DFT results

We ran PBE0-D3(BJ) on r2SCAN+rVV10 geometries on the reaction Si-O + NH3 → Si-NH2 + H-O of one molecule with one Si-O bond in glassy CaMgSi2O6 (at one 1.68 Å bond picked as typical, with the attacked Si bonded to 4 O, and the leaving O to 2 Si and 1 Mg at angles of 96° and 126° to the bond) (remark: barely checked against measurements; a learned potential made the glass; other bonds change too; probably about 0.2 eV too low, to judge by coupled cluster on molecules; the search is unsure in glasses with a metal; includes a lasting rearrangement of the glass) and found that its E_TS (vs. free gas + empty glass) is 2.03 eV.